Calculated properties

Crystal	Space group	Method	Remark	Mixing energy relative to CaAgP and CaAgAs in the P-62m structure [meV per atom]
Ca3Ag3As2P	P-62c	LDA	doubtful: it includes the strain energy of another functional's geometry	0.472